With r2SCAN meta-GGA, we obtain for Ga₃AlN₃As [#156] an a of 3.339 Å, a unit-cell edge length c of 11.22 Å, a crystallographic density Dx of 5.412 g/cm³, a nearest-neighbor distance averaged over all atoms of 2.011 Å, a minimum distance from N to its nearest neighbors of 1.948 Å and a longest N bond length in the first coordination shell of 2.010 Å.

With GGA-PBEsol, we obtain for SnPbSi₂ [#160] a crystallographic density Dx of 5.658 g/cm³, a nearest-neighbor distance averaged over all atoms of 2.547 Å, an a of 4.254 Å, a unit-cell edge length c of 42.94 Å, a mean nearest-neighbour (NN) distance of silicon for a coordination number of 4 of 2.553 Å and a mean nearest-neighbour (NN) distance of lead for a coordination number of 4 of 2.742 Å.

With HSEsol, we obtain for ZrPt2Ag [I4/mmm] a cell volume per atom of 16.3 Å^3/atom.

With vdW-DF3-opt1, we obtain for Li₃VS₃Se [#160] a calculated VBM–CBM gap of 1.73 eV.

With r2SCAN meta-GGA, we obtain for FrBrCl [#12] (at 2 GPa) a frequency of the lowest Γ-point optical mode (negative values denote imaginary frequencies) of 19.68 cm-1, a mean clamped-ion dielectric constant of 3.522 and a long-wavelength refractive index n∞ averaged over polarisation directions of 1.877.

With r²SCAN+D3(BJ), we obtain for ScBr₂Cl [#12] a formation energy from the elements of -2.28 eV per atom.

With GGA-PBEsol, we obtain for NbRu2Al [Fm-3m] (+1.5% uniaxial strain along [111]) (remark: without LO-TO splitting) an ω_max(Γ) of 310 cm-1.

Calculations on Pd₅Mn [#65] with r2SCAN meta-GGA yield a formation energy from the elements of -0.28 eV per atom.

With PET-MAD-S 1.6+D3(BJ) (machine-learned potential), we obtain for Na3HCl2 [P-3m1] a K0 of 24 GPa.

Calculations on Mg2SiGeN4 [Pc] with HSE06 hybrid DFT yield a calculated VBM–CBM gap of 4.89 eV.

Calculations on Sc8Si3C3 [C2] with HSE06 hybrid DFT (remark: doubtful: the cell and its end members may not have kept one structure) yield a mixing energy relative to Sc₄C₃ and Sc₄Si₃ in the I4̄3d structure of 142.5 meV/atom.

Calculations on CaLaInSn [#216] with r2SCAN meta-GGA yield a cell volume per atom of 29.8 Å^3/atom.